{"compound": "net deposition reaction TaI5 (g) + 13⁄4 SiH2I2 (g) -> TaSi2 (s) + 5⁄4 SiI4 (g) + 13⁄2 HI (g)", "method": "rev-vdW-DF2", "remark": "this method missed its lab check, putting depositions too far uphill", "electronic reaction energy [eV]": 2.58, "reaction free energy with each gas at 1 bar (200 °C) [eV]": 0.42, "reaction free energy with each gas at 1 bar (300 °C) [eV]": 0.03, "reaction free energy with each gas at 1 bar (400 °C) [eV]": -0.36}
{"compound": "Re adatom on free-standing 1H-TaS2 monolayer with a Ta monovacancy", "method": "RPBE on rev-vdW-DF2 geometries", "remark": "not checked against measurements; the top is a crossing of two electronic states; a trap on the path costs more to leave; leaving the opening costs more; this method shows no barrier at that structure", "barrier to pass through the sheet from where it lands [eV]": -0.09}
{"compound": "Mg/Sn co-substituted wurtzite GaN with cation-site fractions of 25% Mg and 25% Sn", "system": "stress-free, Ga24Mg12Sn12N48 SQS supercell, one configuration, monodomain", "method": "PBEsol", "remark": "not checked against measurements; the gap is narrow, which makes responses unsure", "piezoelectric constant e33 [C/m²]": 1.18, "piezoelectric constant e31 [C/m²]": -0.53, "piezoelectric constant e15 [C/m²]": -0.36, "piezoelectric constant e31,f of a clamped film [C/m²]": -0.91}
{"compound": "low-density amorphous InGaZnO4 (5.24 g/cm³) with one O atom replaced by F", "method": "r²SCAN", "remark": "a learned potential made the glass; not checked against measurements", "standard deviation over sites of the reaction energy of filling the O vacancy (from ½F2, charge 0 when empty and +1 when filled, Fermi level at the conduction band minimum) [eV]": 0.38, "standard deviation over sites of the reaction energy of filling the O vacancy (from ½F2, charge +2 when empty and +1 when filled, Fermi level at the conduction band minimum) [eV]": 0.57}
{"compound": "Al/Sc-terminated Al3Sc(111) with adsorbed Al(C2H5)2Cl", "method": "rev-vdW-DF2", "shortest bond from adsorbate Al to surface Al [Å]": 2.89, "shortest bond from adsorbate Al to surface Sc [Å]": 3.23, "shortest bond from adsorbate Cl to surface Sc [Å]": 2.55, "Al-C bond length within the adsorbate [Å]": 2.00, "C-C bond length within the adsorbate [Å]": 1.53, "Al-Cl bond length within the adsorbate [Å]": 2.30}
{"compound": "reaction [ScF(H2O)5]²⁺ ⇌ [ScF(OH)(H2O)4]⁺ + H⁺ in aqueous solution", "method": "ωB97M-V/SMD//B3LYP-D4 with 12 explicit outer waters plus a DLPNO-CCSD(T) correction found without them", "remark": "the same calculation in ωB97M-V/SMD missed its lab check; the method's mean absolute error on like measurements is 1.9 log units", "pKa at 25 °C": 2.5}
{"compound": "H-passivated Si(100)-2×1 with each dimer atom bonded to one H", "system": "reaction Si-H* + HfCp2Me2 → Si-Hf(C5H5)2Me* + CH4 (HfCp2Me2 = bis(cyclopentadienyl)dimethylhafnium), lateral cell area 1.18 nm², under 10 Pa of gas", "method": "transition-state theory on r2SCAN+rVV10", "remark": "this method missed its lab check on sticking probabilities", "Arrhenius activation energy of the reaction from the adsorbed state (250 °C) [eV]": 0.96, "log10 of the prefactor of the reaction from the adsorbed state in s⁻¹ (250 °C)": 11.3, "log10 of the rate constant of the reaction from the adsorbed state in s⁻¹ (250 °C)": 2.0, "log10 of the reverse rate constant in s⁻¹ (250 °C)": -5.6, "log10 of the reaction probability per collision (250 °C)": -11.4}
{"compound": "Ru(0001) (clean surface)", "system": "tricarbonyl(trimethylenemethane)ruthenium adsorbed on a full inhibitor layer of pyridine (bound by pyridine → pyridine*; 2.5 per nm²), 1.57 nm² supercell", "method": "r2SCAN+rVV10", "remark": "not checked against measurements", "molecular adsorption energy (negative if bound) [eV]": -0.68}
{"compound": "(001)-oriented SrRuO3/P4mm-BaTiO3/SrRuO3 heterostructure with SrO-terminated electrodes under short-circuit boundary conditions", "system": "17 cation planes thick, ending in TiO2, cubic perovskite SrRuO3 strained to fit the film, abrupt single-domain model, with Zr in place of all the outermost cations at its top interface, polarized away from the top interface, planes counted from the interface that the polarization points away from", "method": "r2SCAN+rVV10", "remark": "not checked against measurements", "out-of-plane polar cation-anion offset in cation plane 13 [Å]": 0.11, "out-of-plane polar cation-anion offset in cation plane 14 [Å]": 0.09, "out-of-plane polar cation-anion offset in cation plane 15 [Å]": 0.11, "out-of-plane polar cation-anion offset in cation plane 16 [Å]": 0.10, "out-of-plane polar cation-anion offset in cation plane 17 [Å]": 0.07}
{"compound": "Zr5Pd9P7", "space_group": "Amm2", "system": "crystal structure from r2SCAN, cell edges a, c, b in order of increasing length", "method": "HSE06", "ballistic conductance per area (across the (001) plane) [×10¹⁵ S/m²]": 0.143, "ballistic conductance per area (across the (100) plane) [×10¹⁵ S/m²]": 0.152, "ballistic conductance per area (across the (010) plane) [×10¹⁵ S/m²]": 0.102, "ballistic conductance per area (across the (110) plane) [×10¹⁵ S/m²]": 0.152, "ballistic conductance per area (across the (101) plane) [×10¹⁵ S/m²]": 0.162, "ballistic conductance per area (across the (011) plane) [×10¹⁵ S/m²]": 0.142}
{"compound": "α-cristobalite SiO2(101) surface with 4.9 single silanol groups per nm²", "system": "C atom (in C7H9Ru; bonded to 3 H and C) of the adsorbed product of the step O-H* + Ru(EtCp)(dmpd) → O-Ru(EtCp)* + Hdmpd (dmpd = 2,4-dimethylpentadienyl), adsorbate coverage of 0.61 per nm²", "method": "r2SCAN on r2SCAN+rVV10 geometries", "remark": "the product may have lower forms", "Bader charge of C (ground state) [e]": 0.00, "Bader charge of C (with the core hole, counting its charge) [e]": -1.11, "adsorbate's gain of Bader electrons with the core hole (which overstates the charge transfer)": 0.06}
{"compound": "amorphous In-Zn oxide (In:Zn = 1:3)", "system": "Zn atom (bonded to 4 O; 3.51 Å from the defect) at an O vacancy (charge 0; the missing O was bonded to 1 In and 3 Zn; nearest metals Zn at 1.7 Å, In at 1.9 Å, Zn at 2.1 Å, Zn at 2.4 Å and Zn at 3.2 Å)", "method": "r²SCAN", "remark": "such values missed their lab check; a learned potential made the glass; it may ionize in a larger cell; the sign means little, as η is near 1", "quadrupole coupling C_Q of ⁶⁷Zn [MHz]": 18.3, "field-gradient asymmetry η": 0.90}
{"compound": "AlCl adlayer on the Rh(111) surface", "system": "surface cell area 1.01 nm²", "method": "RPBE//rev-vdW-DF2", "remark": "not checked against measurements; the surface itself rearranges", "mean adsorption energy per adsorbate (negative if bound) (11.9 per nm²) [eV]": -2.32}
{"compound": "gas-phase reaction Rh(allyl)3 + NH3 → Rh(allyl)2(NH2) + propene", "method": "CCSD(T)//PBE0-D3(BJ)", "remark": "not checked against measurements", "reaction enthalpy at 298 K [kJ/mol]": 81.3}
{"compound": "Ir(CH2CHCH2)2(CH2CHCH)(ads) → Ir(CH2CHCH2)2(ads) + CH2CHCH(ads) on Ir(211)", "method": "RPBE//rev-vdW-DF2", "remark": "this method puts whole depositions too far uphill", "reaction energy (each species adsorbed separately) [eV]": -1.04}
{"compound": "HgCl2(s)", "system": "crystal of discrete molecules packed in Pnma, primitive cell of 4 f.u.", "method": "rev-vdW-DF2", "remark": "this method missed its lab check on differences between like compounds; probably too high, as the crystal has no thermal expansion or disorder", "sublimation entropy at 298 K and 1 bar [J/(mol K)]": 149}